First-principles data

When the atomic H adsorbate on the RuAl (110) facet terminated by both Al and Ru (1.3 H atoms/nm², most stable site) is calculated with rev-vdW-DF2, the lowest of the three vibrational frequencies of H (host atoms fixed) is 411 1/cm, the H vib. freq. (fixed host, 2nd highest of 3 modes) is 1071 1/cm and the vibrational wavenumber of H in the frozen host (highest of its three modes) is 1151 1/cm.
When H occupying an interstitial site under the Si-terminated (101̄1) surface of hex-MoSi₂ (the most weakly bound atom of an adsorbed layer of 9.8 H atoms/nm² (7 per cell), with the others left on the surface, most stable site 2.15 to 4.3 Å deep) is calculated with rev-vdW-DF2, the lowest of the three vibrational frequencies of H (host atoms fixed) is 757 1/cm, the H vib. freq. (fixed host, 2nd highest of 3 modes) is 1168 1/cm and the vibrational wavenumber of H in the frozen host (highest of its three modes) is 1311 1/cm.
We ran rev-vdW-DF2 on interstitial H in the subsurface region of the Al-terminated γ-TiAl (110) surface (indices of the four-atom cell, 1.5 H atoms/nm², most stable site 2.15 to 5 Å deep) and found that its lowest of the three vibrational frequencies of H (host atoms fixed) is 275 1/cm, its H vib. freq. (fixed host, 2nd highest of 3 modes) is 1112 1/cm and its vibrational wavenumber of H in the frozen host (highest of its three modes) is 1133 1/cm.